## pristine Pd(111), I atom (bonded to 3 Pd of the surface; one of 2 alike) of reacted SiH2I2 (split into SiH (on Pd), H (on Pd) and 2 × I (on Pd)), coverage 0.95 per nm²
r2SCAN+rVV10 results
remark: other products may be lower
distance from I to the nearest surface Pd atom: 2.65 Å
longest I–Pd(surf) bond length: 2.68 Å
vertical offset Δz from the highest non-H atom of the pre-adsorption surface: 2.1 Å